Simulation summary

Q: What does r²SCAN give for ZnAu3Mg4Sr2 [P-4m2]?
A: The abs. cross section per particle volume (small sphere in water, 400–700 nm) is 27 μm²/μm³ and the abs. cross section per particle volume (small sphere in water, 700–1350 nm) is 3.2 μm²/μm³.

Q: What does r²SCAN give for ZnCuSc2 [Cmcm]?
A: The elastic constant C44 is 42.8 GPa, the elastic constant C55 is 60.7 GPa and the elastic constant C66 is 39.8 GPa.

Q: What does r²SCAN+rVV10 give for TiKCsS3 [C2/c]?
A: The volume per atom is 29 Å3/atom.

Q: What does HSE give for Sc2MnTeO8 [Cmmm]?
A: The theoretical electronic band gap is 2.3 eV.

Q: What does r²SCAN give for ZrAuB [Cmcm]?
A: The K0 is 189 GPa.

Task: estimate the r²SCAN+rVV10 result for C5H12AlN [P21/c].
Answer: elastic constant C11 23.5 GPa, elastic constant C12 2.7 GPa, elastic constant C13 6.4 GPa, elastic constant C22 20.8 GPa, elastic constant C23 4.6 GPa and elastic constant C33 18.6 GPa

Task: estimate the HSE result for NaOsH2Cl8 [C2/m].
Answer: theoretical electronic band gap 2.0 eV

Task: estimate the r²SCAN result for La4AuZn [Pnma].
Answer: mean atoms-in-molecules (AIM) basin volume for La 28.9 Å³, mean atoms-in-molecules (AIM) basin volume for Au 36.6 Å³ and mean atoms-in-molecules (AIM) basin volume for Zn 32.2 Å³

Task: estimate the r²SCAN+rVV10 result for ZrBa2Se4 [I4/mmm].
Answer: E_above_hull 47 meV per atom, cohesive energy Ec 5.08 eV atom⁻¹ and volumetric mass density 5.18 g/cm³

Q: What does HSE give for Pt3NiCaO8 [R-3m]?
A: The highest Ni on-site moment magnitude within atom-centered spheres is 1.74 μ_B.

Q: What does r²SCAN+rVV10 give for BiBa6Se2I3 [C2/m]?
A: The mean atoms-in-molecules (AIM) basin volume for Ba is 30.7 Å³, the mean atoms-in-molecules (AIM) basin volume for Bi is 58.5 Å³, the mean atoms-in-molecules (AIM) basin volume for Se is 43.8 Å³ and the mean atoms-in-molecules (AIM) basin volume for I is 53.0 Å³.

Q: What does r²SCAN give for Fe11WLa [Imm2]?
A: The DOS at the Fermi level (SOC included) is 0.65 per eV per atom and the cohesive energy with SOC is 4.66 eV atom⁻¹.

Q: What does r²SCAN shifted to the HSE06 gap + SOC give for Bi12SnO20 [I23]?
A: The static index of refraction (electronic only) is 2.38, the electronic part of the relative permittivity (εel) is 5.66, the 589 nm refractive index is 2.50, the V-number is 14, the direct optical absorption onset E_onset at 1 μm⁻¹ is 3.49 eV and the theoretical absorption onset energy minus bandgap is 0.26 eV.

Q: What does r²SCAN+rVV10 give for Rb6H5Cl [C2/m]?
A: The electron effective mass me* at 6° from the (001) normal is 0.80 m0, the me* (6° from [100]) is 0.86 m0 and the electron effective mass along the b axis is 0.93 m0.

Q: What does r²SCAN give for YPd5In2 [I4/mmm]?
A: The interband ε2 at 3 eV is 16 and the interband ε2 at 5 eV is 8.0.

Q: What does r²SCAN give for Pt2LuSi [Pnma]?
A: The average interband ε₂ between 800 and 2500 nm is 23.